Computed values

Within DFT (PBEsol), the Bi_Ge defect in zinc-blende GeSi (ordered approximant, net defect charge +1 e) is found to have a distance between Bi and its 4 nearest Si neighbours of 2.64 angstrom and a spring constant along the Bi–Si axis for each of the 4 nearest Si atoms of 6.9 eV/Å².

Within DFT (PBEsol), the Bi_C defect in 3C-SiC (No. 216) (q = +1) is found to have a distance between Bi and its 4 nearest Si neighbours of 2.35 angstrom and a spring constant along the Bi–Si axis for each of the 4 nearest Si atoms of 16.9 eV/Å².